DFT results

HSE06 ΔSCF on r2SCAN+rVV10 geometries predicts that an F atom (in a molecule with no bond to the surface; bonded to Cl; F-Cl 1.60 Å) of intact adsorbed ClF3 on fluorinated monoclinic HfO2(-111), with 18.3 F per nm² (coverage 0.76 per nm²) (remark: not checked against measurements; the surface is metastable, as it has a lower form; partly dissociated, with a bond stretched by over 18%; a bond of the surface opens; less sure, as electrons probably drifted into a level that the hole pulls down) has a core-level F 1s binding-energy shift (relative to F bonded to Cl in gaseous ClF3, 1.61 Å from its heavy neighbour) of -0.07 eV.
RPBE ΔSCF on r2SCAN+rVV10 geometries gives an F atom (in F5W; bonded to W; F-W 1.89 Å; one of 4 alike) of the adsorbed product of the step WF6 → WF5* + F* on pristine palladium (111) substrate (coverage = 0.95/nm2) (remark: not checked against measurements; the product may have lower forms) a core-level F 1s binding-energy shift (relative to F bonded to W in gaseous WF6, after adding the adsorbate-free surface's work function) of -4.43 eV.
RPBE ΔSCF on r2SCAN+rVV10 geometries gives an F atom (bonded to Ta; F-Ta 1.88 Å) of intact adsorbed TaF5 on clean RuAl(110) (coverage = 1.00/nm2) (remark: not checked against measurements; a charge-transfer final state, so the main line may lie higher) a core-level F 1s binding-energy shift (relative to F bonded to Ta in gaseous TaF5, a mean over 5 such atoms, after adding the adsorbate-free surface's work function) of -4.26 eV.
HSE06 ΔSCF on r2SCAN+rVV10 geometries gives an F atom (bonded to Ta; F-Ta 1.84 Å) of intact adsorbed TaF5 on fully H-covered Si(111) (one terminal H per top Si) (coverage = 0.87/nm2) (remark: not checked against measurements) a core-level F 1s binding-energy shift (relative to F bonded to Ta in gaseous TaF5, a mean over 5 such atoms) of -1.49 eV.
PBEsol ΔSCF on r2SCAN+rVV10 geometries gives an F atom (bonded to Al of the surface; one of 2 alike) of reacted ClF3 (split into Cl (on Al and Ni) and 3 × F (on Al)) on clean NiAl(110) (coverage = 1.08/nm2) (remark: not checked against measurements; other products may be lower) a core-level F 1s binding-energy shift (relative to F bonded to Cl in gaseous ClF3, a mean over 3 such atoms, after adding the adsorbate-free surface's work function) of -4.98 eV.
PBEsol ΔSCF on r2SCAN+rVV10 geometries predicts that an F atom (in C4F6; bonded to C; F-C 1.31 Å; one of 3 alike) of reacted hexafluorobutadiene (inserted into a surface Ge-Si bond) on Si0.5Ge0.5(100), with OH on each dimer's Si and H on its Ge, on alternate sides of the row (coverage 0.82 per nm²) (remark: not checked against measurements; one random arrangement of the alloy; other products may be lower; less sure, as electrons probably drifted into a level that the hole pulls down) has a core-level F 1s binding-energy shift (relative to F bonded to C in gaseous C4F6, a mean over 6 such atoms) of -1.42 eV.
r2SCAN ΔSCF predicts that a pair made of Si on the Zr site and F on the O site (SiZr–FO) in monoclinic zirconium oxide (space group No. 14) (charge -1, on the O site with 4 Zr at 2.15 to 2.27 Å, atom: F with 3 Zr at 2.19 to 2.29 Å, 3 O at 2.44 to 2.59 Å and 1 Si at 2.71 Å, part of the defect) (remark: such values missed their lab check, which had only other elements) has a core-level F 1s binding-energy shift (relative to F on O's site at charge +1) of -0.86 eV, an initial-state part of the F 1s shift (relative to F on O's site at charge +1) of -0.62 eV and a final-state (screening) part of the F 1s shift (relative to F on O's site at charge +1) of -0.24 eV.
r2SCAN ΔSCF on r2SCAN+rVV10 geometries gives an F atom (bonded to Ta; one of 4 alike) of intact adsorbed TaF5 on (2×2)-O_hcp/Ru(0001) at θ_O = 0.25 (coverage = 0.99/nm2) (remark: not checked against measurements) a core-level F 1s binding-energy shift (relative to F bonded to Ta in gaseous TaF5, a mean over 5 such atoms, after adding the adsorbate-free surface's work function) of -3.33 eV, an initial-state part of the F 1s shift (relative to F bonded to Ta in gaseous TaF5, a mean over 5 such atoms, after adding the adsorbate-free surface's work function) of -0.99 eV and a final-state (screening) part of the F 1s shift (relative to F bonded to Ta in gaseous TaF5, a mean over 5 such atoms, after adding the adsorbate-free surface's work function) of -2.34 eV.
HSE06 ΔSCF on r2SCAN+rVV10 geometries gives an F atom (bonded to Si of the surface; F-surface Si 1.57 Å) of the adsorbed product of the step WF5* → WF4* + F* (earlier: WF6 dissociates at its bond to F) on clean β-Si3N4(0001) slab (coverage = 0.67/nm2) (remark: not checked against measurements; the surface is metastable, as it has a lower form; the product may have lower forms) a core-level F 1s binding-energy shift (relative to F bonded to W in gaseous WF6) of -2.72 eV.
RPBE ΔSCF on r2SCAN+rVV10 geometries gives an F atom (bonded to Ir of the surface; one of 3 alike) of reacted ClF3 (split into Cl (on Ir) and 3 × F (on Ir)) on (2×2)-O_fcc/Ir(111) at θ_O = 0.25 (coverage = 0.98/nm2) (remark: not checked against measurements; other products may be lower) a core-level F 1s binding-energy shift (relative to F bonded to Cl in gaseous ClF3, a mean over 3 such atoms, after adding the adsorbate-free surface's work function) of -5.55 eV.
HSE06 ΔSCF on r2SCAN geometries predicts that a pair made of F at an interstitial site and Be on the Ga site (F_i–Be_Ga) in gallium(III) nitride (charge 0, atom: F with 1 N at 1.54 Å and 1 Be at 1.62 Å, part of the defect) (remark: such values missed their lab check, which had only other elements) has a core-level F 1s binding-energy shift (relative to F on N's site at charge +2) of -0.55 eV.
RPBE ΔSCF on r2SCAN+rVV10 geometries predicts that an F atom (bonded to Ti of the surface) of reacted SiMe3F (split into C3H9Si (on Si and Ti) and F (on Ti)) on bare TiSi2 (001) substrate (C54 phase) (coverage = 0.64/nm2) (remark: not checked against measurements; the thin slab distorts; the surface is metastable, as it has a lower form; other products may be lower) has a core-level F 1s binding-energy shift (relative to F bonded to Si in gaseous SiMe3F, after adding the adsorbate-free surface's work function) of -4.28 eV.
PBEsol ΔSCF on r2SCAN geometries predicts that a pair made of Y on the Hf site and F on the O site (YHf–FO) in hafnium orthosilicate (space group No. 141) (charge 0, atom: F with 1 Si at 1.66 Å, 1 Y at 2.32 Å and 1 Hf at 2.47 Å, part of the defect) (remark: such values missed their lab check, which had only other elements) has a core-level F 1s binding-energy shift (relative to F on O's site at charge +1) of -0.33 eV.
HSE06 ΔSCF on r2SCAN+rVV10 geometries gives an F atom (bonded to Cl, and to Ti of the surface) of intact adsorbed ClF3 on hydroxylated anatase TiO2(001), with 4.7 terminal OH per nm² (coverage 0.78 per nm²) (remark: not checked against measurements; the real surface's full reconstruction is left out; partly dissociated, with a bond stretched by over 18%; less sure, as electrons probably drifted into a level that the hole pulls down) a core-level F 1s binding-energy shift (relative to F bonded to Cl in gaseous ClF3, a mean over 3 such atoms) of -1.23 eV.
PBEsol ΔSCF on r2SCAN+rVV10 geometries gives an F atom (in F2Ge; bonded to Ge; one of 2 alike) of the adsorbed product of the step O-H* + O-GeF3* → (O)2GeF2* + HF (earlier: GeF4 binds at O-H and loses F as HF) on amorphous SiO2 surface with OH at an areal density of 4.1 nm⁻² (coverage = 0.69/nm2) (remark: not checked against measurements; one small patch, and a learned potential made the glass; the surface is metastable, as it has a lower form; the product may have lower forms) a core-level F 1s binding-energy shift (relative to F bonded to Ge in gaseous GeF4) of -1.12 eV.
RPBE ΔSCF on r2SCAN+rVV10 geometries predicts that an F atom (bonded to Ta; F-Ta 1.84 Å) of intact adsorbed TaF5 on bare Cu(111) (coverage 1.14 per nm²) (remark: not checked against measurements; a charge-transfer final state, so the main line may lie higher) has a core-level F 1s binding-energy shift (relative to F bonded to Ta in gaseous TaF5, a mean over 5 such atoms, after adding the adsorbate-free surface's work function) of -2.66 eV.
r2SCAN ΔSCF on r2SCAN+rVV10 geometries gives an F atom (bonded to W, and to Co of the surface; F-W 1.99 Å, F-surface Co 2.09 Å; one of 2 alike) of intact adsorbed WF6 on pristine cobalt (0001) substrate (coverage = 1.19/nm2) (remark: not checked against measurements; partly dissociated, with a bond stretched by over 18%) a core-level F 1s binding-energy shift (relative to F bonded to W in gaseous WF6, after adding the adsorbate-free surface's work function) of -4.41 eV, an initial-state part of the F 1s shift (relative to F bonded to W in gaseous WF6, after adding the adsorbate-free surface's work function) of -1.55 eV and a final-state (screening) part of the F 1s shift (relative to F bonded to W in gaseous WF6, after adding the adsorbate-free surface's work function) of -2.86 eV.
r2SCAN ΔSCF on r2SCAN+rVV10 geometries gives an F atom (in F3S, which has no bond to the surface; bonded to S; F-S 1.68 Å) of reacted SF6 (split into F3S (with no bond to the surface) and 3 × F (on Al)) on bare Al(111) (coverage 0.91 per nm²) (remark: not checked against measurements; other products may be lower; a charge-transfer final state, so the main line may lie higher) a core-level F 1s binding-energy shift (relative to F bonded to S in gaseous SF6, after adding the adsorbate-free surface's work function) of -6.76 eV and a final-state (screening) part of the F 1s shift (relative to F bonded to S in gaseous SF6, after adding the adsorbate-free surface's work function) of -4.40 eV.
r2SCAN ΔSCF on r2SCAN+rVV10 geometries predicts that an F atom (in F5W; bonded to W; F-W 1.87 Å) of the adsorbed product of the step WF6 → WF5* + F* on pristine platinum (111) substrate (coverage = 0.94/nm2) (remark: not checked against measurements; the program warned about the relaxation's electronic state; the product may have lower forms; a charge-transfer final state, so the main line may lie higher) has a core-level F 1s binding-energy shift (relative to F bonded to W in gaseous WF6, after adding the adsorbate-free surface's work function) of -4.09 eV and a final-state (screening) part of the F 1s shift (relative to F bonded to W in gaseous WF6, after adding the adsorbate-free surface's work function) of -2.67 eV.
r2SCAN ΔSCF on r2SCAN+rVV10 geometries gives an F atom (bonded to C; one of 3 alike) of intact adsorbed CF3COOH on pristine tungsten (110) substrate (coverage = 0.88/nm2) (remark: not checked against measurements) a core-level F 1s binding-energy shift (relative to F bonded to C in gaseous CF3COOH, after adding the adsorbate-free surface's work function) of -1.93 eV, an initial-state part of the F 1s shift (relative to F bonded to C in gaseous CF3COOH, after adding the adsorbate-free surface's work function) of -0.02 eV and a final-state (screening) part of the F 1s shift (relative to F bonded to C in gaseous CF3COOH, after adding the adsorbate-free surface's work function) of -1.91 eV.
HSE06 ΔSCF on r2SCAN+rVV10 geometries predicts that an F atom (bonded to Al of the surface; the higher in binding energy of 2 such) of reacted hexafluorobutadiene (split into 3 × F (on Al) and C4F3 (on Al and N)) on clean AlN(10-10) (coverage = 1.08/nm2) (remark: not checked against measurements; other products may be lower) has a core-level F 1s binding-energy shift (relative to F bonded to C in gaseous C4F6, F-C 1.31 Å) of -5.76 eV.
r2SCAN ΔSCF on r2SCAN+rVV10 geometries gives an F atom (in F2S; bonded to S; one of 2 alike) of reacted SF4 (split into F2OS (with O from the slab, with no bond to the surface), HF (with H from the slab, with no bond to the surface) and F (on Al)) on amorphous Al2O3 surface with OH at an areal density of 7.2 nm⁻² (coverage = 0.90/nm2) (remark: not checked against measurements; one small patch, and a learned potential made the glass; the surface is metastable, as it has a lower form; other products may be lower) a core-level F 1s binding-energy shift (relative to F bonded to S in gaseous SF4, a mean over 4 such atoms) of -1.82 eV, an initial-state part of the F 1s shift (relative to F bonded to S in gaseous SF4, a mean over 4 such atoms) of -0.60 eV and a final-state (screening) part of the F 1s shift (relative to F bonded to S in gaseous SF4, a mean over 4 such atoms) of -1.22 eV.
HSE06 ΔSCF on r2SCAN+rVV10 geometries gives an F atom (in F2N; bonded to N; one of 2 alike) of reacted NF3 (split into F2N (on As) and F (on Ga and In)) on bare In0.5Ga0.5As(110) (coverage 0.69 per nm²) (remark: not checked against measurements; the alloy is an ordered stand-in; other products may be lower; less sure, as electrons probably drifted into a level that the hole pulls down) a core-level F 1s binding-energy shift (relative to F bonded to N in gaseous NF3) of -4.40 eV.
r2SCAN ΔSCF predicts that F on C's site next to Sc on Si's site in 4H-SiC (space group P63mc) (4H polytype, charge +2, on the C site with 4 Si at 1.88 to 1.90 Å and the Si site with 4 C at 1.88 to 1.89 Å, atom: F with 3 Si at 1.87 to 2.35 Å and 1 Sc at 2.09 Å, part of the defect) (remark: such values missed their lab check, which had only other elements) has a core-level F 1s binding-energy shift (relative to F on C's site at charge +1) of 1.02 eV, an initial-state part of the F 1s shift (relative to F on C's site at charge +1) of 1.24 eV and a final-state (screening) part of the F 1s shift (relative to F on C's site at charge +1) of -0.22 eV.